Computed values

We ran B3LYP-D4/C-PCM with 12 explicit outer waters on the aqueous species Cr(NO₃)₂(H₂O)₄⁺ (octahedral, quartet, ligand bound by 2 O; ligand, in any protonation state: nitrate) and found that its mean bond length from Cr to the ligand's O is 2.017 Å, its mean bond length from Cr to water is 1.988 Å, its number of hydrogen bonds donated to the outer waters is 6 and its number of hydrogen bonds accepted from the outer waters is 4.